| Compound | Space group | measured | Functional | Remark | Formation energy from the elements [eV atom⁻¹] |
|---|---|---|---|---|---|
| InScCu₄ | No. 216 | - | vdW-DF2 | doubtful: it includes the strain energy of another functional's geometry | -0.14 |
| Al₂Si₂O₇ | No. 12 | Al2Si2O7 (metakaolinite): formation enthalpy -792.7 kcal/mol (298 K) | MACE-MPA-0 (machine-learned potential) | - | -2.98 |
| CdMgAsO4F | C2/c | - | r²SCAN | - | -2.13 |
| Sc₂PtAg | No. 123 | - | RPA@r2SCAN | - | -0.77 |
| YPd₂Zn | No. 225 | - | r²SCAN | - | -0.74 |
| TaWC | No. 8 | - | PET-OMat-S (machine-learned potential) | - | -0.34 |
| TaPdSi | No. 189 | - | r2SCAN+rVV10 | - | -0.56 |
| Zr2Co3Al | R-3m | - | PET-OMat-S (machine-learned potential) | - | -0.45 |
| ZrCu₅Sb | No. 123 | - | AM05 | - | 0.15 |
| FeCo5Te6 | R-3 | - | HSE06 | - | 0.16 |
| HfZn₃ | No. 221 | - | optB88-vdW | - | -0.19 |
| TiV₃C₂ | No. 156 | - | mBEEF | - | -0.54 |
| KCuSe | No. 63 | - | SevenNet-l3i5 (machine-learned potential) | - | -0.69 |
| La₂Pd₂GeAs | No. 187 | - | PBEsol | - | -1.10 |
| VNi | P4/mmm | - | SOGGA11 | - | -0.17 |
| Ta2SiGe | P2/m | - | PET-OMAD-S (machine-learned potential) | - | -0.21 |
| Ga5N3As2 | R3m | - | r²SCAN | - | -0.23 |
| Ta₂TiGeSi₅ | No. 5 | - | rVV10 | doubtful: it includes the strain energy of another functional's geometry | -0.32 |
| SnSbSe | No. 31 | - | PET-MAD-S 1.6 (machine-learned potential) | - | -0.07 |
| Ti₃O | No. 63 | - | MACE-MPA-0 (machine-learned potential) | - | -1.25 |
| Pt₃Ni₂Au | No. 123 | - | MS0 | doubtful | -0.11 |
| W₃Mn | No. 225 | - | r²SCAN | - | 0.16 |
| Cr₃Rh | No. 221 | - | rSCAN | doubtful: a missing or small moment may come from starting with too little spin, or none | 0.39 |
| LaAg₄In | No. 216 | - | vdW-DF | doubtful: it includes the strain energy of another functional's geometry | -0.21 |
| Nb₂CuCS₂ | No. 156 | - | TM | - | -0.81 |
| LiCaZnF₆ | No. 149 | - | r²SCAN | - | -2.93 |
| HfRuCoSi | F-43m | - | RPA@PBEsol | doubtful: it includes the strain energy of another functional's geometry | -0.54 |
| ordered CdS₀.₇₅Te₀.₂₅ | No. 31 | - | PBEsol | - | -0.56 |
| MoCo₅ | No. 189 | - | optB88-vdW | - | 0.00 |
| K2NiF4-type Ba₂RuO₄ | - | - | RPA@r2SCAN | doubtful: it includes the strain energy of another functional's geometry | -2.23 |
| CaCdOSe | P63mc | - | HSE06 | doubtful: it includes the strain energy of another functional's geometry | -1.73 |
| Rh2Cd3In | Fmmm | - | MACE-MPA-0 (machine-learned potential) | - | -0.24 |